Simulation summary

| Formula | Space group | Theory | Result |
|---|---|---|---|
| Rb2LiAlH6 | P-3m1 | mBJ+SOC | theoretical band gap Eg 5.04 eV |
| rhombohedral Al₆GaP₄As₃ | R3m, No. 160 | r2SCAN | a 3.931 Å; unit-cell edge length c 67.42 Å; mass per unit volume 3.203 g/cm³; average nearest-neighbor distance 2.391 Å |
| tetragonal Al₂ZnLaSi | I4mm, No. 107 | MACE-MPA-0 (machine-learned potential) | wavenumber of the lowest-lying optical phonon at the Brillouin zone centre (negative if imaginary) 99.44 cm^-1 |
| BaMg2AgZn | I4mm | LDA | D(E) averaged from about 0.2 eV below to about 0.2 eV above EF 0.681 states/eV per atom |